Computed values

With HSE06 on r2SCAN geometries, we obtain for an O atom (bonded to 1 In and 2 Ga; 3.63 Å from the defect) at an O vacancy holding two H (charge +2; as one H on metal and a hydroxyl; the missing O was bonded to 1 In and 2 Ga; nearest metals Ga at 1.8 Å, In at 2.2 Å, Ga at 2.5 Å, Ga at 3.4 Å and Ga at 3.8 Å) in amorphous In-Ga-Zn oxide (In:Ga:Zn = 2:3:1) (remark: such values missed their lab check; a learned potential made the glass) a ¹⁷O quadrupole coupling C_Q (eQV_zz/h) of 4.56 MHz.
Calculations on a surface Hf atom (bonded to 6 O, and to Cl of the adsorbate; 1.3 Å below the adsorbate-free surface's top heavy atom) beside reacted SiMe2Cl2 (split into C2H6ClSi (on O) and Cl (on Hf)) on amorphous HfO2 with 6.7 OH groups/nm² (surface concentration Γ = 0.84 nm⁻²) with PBEsol ΔSCF on r2SCAN+rVV10 geometries (remark: its lab check passed, but had no case like this; one small patch, and a learned potential made the glass; its calibration, in a metal, may not carry over; other products may be lower; less sure for a transition metal in a compound) yield a Hf 4f7/2 BE (vs. E_vac of the adsorbate-free surface, one-point calibration to experiment) of 20.99 eV.
Calculations on a Si dangling bond (backed by three C) near the interface of nitrided SiO2 on the polar faces of 4H-SiC (0.7 Å into the 4H-SiC from interface 1, the Si face, (0001), of 4H-SiC against nitrided SiO2, total charge 0, reaction: Si• + H2S → Si-SH + H) with r2SCAN meta-GGA (remark: one path at one site in one model; the bonds that change differ from those named; the end was held apart, and is no minimum; not checked against measurements) yield an E_FS − E_IS of 0.19 eV.
Calculations on the elementary step Ni(CH3N(CH2)CH2CH2N(CH3)CH3)Cl2* → NiCl2* + CH3N(CH2)CH2CH2N(CH3)CH3* over Al–Ni-terminated NiAl(110) with optB88-vdW//rev-vdW-DF2 (remark: this method puts whole depositions too far uphill) yield a reaction energy at infinite separation of the adsorbed species of 0.00 eV.
Calculations on a shorted capacitor of polar (Pca21) Hf0.5Zr0.5O2 (001) on Ti-ended TiN(111) and under Ta(110) (8 cation planes thick, ordered alloy, rock-salt TiN and bcc Ta strained to fit the film, abrupt single-domain model, polarization counted from cubic fluorite, at the top electrode) with RPBE on r2SCAN+rVV10 geometries (remark: the same calculation in r2SCAN+rVV10 missed its lab check; includes any change in the interface's bonding) yield a ΔΦ_B for electrons (P away from electrode − P toward electrode) of -0.61 eV.
With TASK on r2SCAN geometries, we obtain for InGaZnO4 (R3m) with Se on 1.56% of the O sites (7.7×10²⁰ cm⁻³) (crystal with Ga and Zn in separate layers, periodic array of neutral dopants, site beside 1 Ga and 3 Zn, at the undoped r2SCAN lattice, site symmetry 3m, no spin-orbit coupling) (remark: not checked against measurements; another form is close in energy, and other methods may prefer it) a host-band free-carrier density normalised to the dopant density of 0.00.
With optB88-vdW on rev-vdW-DF2 geometries, we obtain for an ordered monolayer of the phosphonic acid C18H39O3P (R-PO(OH)2 → RPO3H* + H*, R = octadecyl, H* on a surface anion) on uncoated AlN(10-10) substrate (remark: this kind of calculation missed its lab check; at one density or more, protons moved, so the layer isn't quite the equation's product; at one density or more, the molecules pull a cation off the surface, and may etch it) a packing density with the lowest energy per molecule among 2.59, 3.24 and 4.32 of 3.24 molecules/nm².
Calculations on a single Bi adatom on uncoated ZrN(100) with rev-vdW-DF2 (remark: the same calculation in r2SCAN+rVV10 missed its lab check on barriers; the program warned about an electronic state) yield an E_d (hopping, easiest direction) of 0.809 eV.
With r2SCAN+rVV10, we obtain for polar Pca2₁ Hf0.5Zr0.5O2 with cation-site fractions of 6.25% Ga and 6.25% P (stress-free, one Hf14Zr14Ga2P2O64 SQS, monodomain, 1 = long axis, 3 = polarization direction with fluorite as the nonpolar reference) (remark: not checked against measurements) a stiffness matrix element C44 of 78 GPa, a stiffness matrix element C55 of 70 GPa and a stiffness matrix element C66 of 86 GPa.
With r2SCAN+rVV10, we obtain for the etch step (*O)3SiF + HF(g) + NH3(g) → (*O)2SiF2 + *OH + NH3(g) (HF breaking the Si-O back bond, with NH3 as the proton's relay; once the site has reacted with 1 HF) on bare α-quartz SiO2(0001) closed by siloxane bridges (1.44 nm² surface cell) a zero-point energy term ΔZPE in the reaction barrier from the adsorbed state of -0.04 eV, a ΔZPE (separated reactants → TS) of 0.12 eV, a zero-point energy correction to the co-adsorption energy of the two reactant molecules of 0.16 eV and a vibrational zero-point energy of the separated products relative to that of the separated reactants of 0.09 eV.
With HSE06 hybrid DFT, we obtain for N_O defect near the interface between amorphous Al2O3 and the amorphous InGaZnO4 beneath it (2-coordinated site (all Al) in amorphous Al2O3, 2.6 Å away from interface 2) (remark: one site in one model; shallow levels aren't counted; includes a wider rearrangement of the stack; a more oxidized form may be more stable; a charge that is stable in HSE06 wasn't tried in r2SCAN; its depth differs with its charge) an equilibrium trap charge state with E_F at E_v of a-InGaZnO4 of 5 e and a q at E_F = E_CBM of amorphous InGaZnO4 of 0.00 e.
With HISS, we obtain for the (Vac_Ga–H_i) defect complex in zinc blende GaAs (space group F-43m, No. 216) (net magnetization 1 μB (q = -1), 0 μB (q = -2)) (remark: such values missed their lab check) a vertical emission energy for radiative capture of an electron by the defect in charge state -1 of 0.68 eV, a vertical optical transition energy for electron ionization at q = -2 of 1.29 eV, a vertical emission energy for radiative hole capture at charge state -2 of 0.43 eV and a vertical valence-band-to-defect transition energy, initial charge -1 of 1.04 eV.